Simulation summary

Crystal & Space group & System & Method & Result \\
\hline
TaMn$_{2}$C$_{2}$ & R-3m & double counting: fixed, bands: r2scan, kelvin: 600 & r2SCAN+DMFT at 600 K with a fixed double counting & relative DMFT spectral weight of the magnetic ions at the poorer gap edge (taken as 0 for no gap or a gap set by a wide band) 0.00 % \\
CsZr$_{3}$F$_{13}$ & P-3m1 & - & r²SCAN & V/N 15.6 Å³ per atom \\
CsGaSe2-mC16 & C2/c & - & HSEsol & ΔH$_{f}$ -1.12 eV per atom \\
Cu$_{6}$ZnSn & R-3m & - & r²SCAN & magnetic moment per atom 0.00 μ_B/atom \\